Simulation summary

With r²SCAN, we obtain for the point defect Cu_Pd in Nb6VPd (space group I4/mmm) (1/4 substitution) a ΔE_sub of 1.00 eV.
Calculations on the point defect P_Se (site 2 of 3) in Zn6S2Se3Te (space group Cm) (1/9 substitution) with r2SCAN+D3(BJ) yield a ΔE_sub of 1.87 eV.
Calculations on Si substituting for P in NaAlPO4F (space group C2/c) (1 in 4) with HSE06 yield a ΔE_sub of 1.90 eV.
Calculations on N substituting for Se (site 3 of 4) in 6R-TaSe2 (space group R3m) (1 in 16) with rev-vdW-DF2 (remark: doubtful: it includes the strain energy of another functional's geometry) yield a ΔE_sub of 0.44 eV.
Calculations on the point defect Bi_V in V2AlC MAX phase (space group P6_3/mmc) (1/16 substitution) with MACE-MPA-0 (machine-learned potential) yield a ΔE_sub of 5.17 eV.
Calculations on the point defect Cu_Ge in Ti5Ge3 (space group P6_3/mcm) (1/12 substitution) with r2SCAN-L (remark: doubtful: it includes the strain energy of another functional's geometry) yield a ΔE_sub of 1.81 eV.
With AM05, we obtain for the point defect Ag_Cu in stannite Cu2CdSiTe4 (space group I-42m) (1/8 substitution) (remark: doubtful: it includes the strain energy of another functional's geometry) a ΔE_sub of 0.06 eV.
With r²SCAN, we obtain for the point defect S_Te (site 2 of 5) in TiPt4Se5Te5 (space group P3m1) (1/15 substitution) (remark: doubtful: it includes the strain energy of another functional's geometry) a ΔE_sub of -0.11 eV.
Calculations on Sr substituting for La in LaCu4In (space group F-43m) (1 in 4) with r²SCAN yield a ΔE_sub of 0.88 eV.
With BEEF-vdW, we obtain for the point defect In_Zn in Cu2ZnSiSe4 (space group Pmn2_1) (1/4 substitution) (remark: doubtful: it includes the strain energy of another functional's geometry) a ΔE_sub of 1.14 eV.
With r²SCAN, we obtain for the point defect Br_O (2-fold site) in MgV2O6 (space group C2/m) (1/36 substitution) (remark: doubtful: it includes the strain energy of another functional's geometry) a ΔE_sub of 2.37 eV.
Calculations on the point defect Li_K in KNaNb2O6 (space group Pm) (1/4 substitution) with r2SCAN+rVV10 yield a ΔE_sub of 0.53 eV.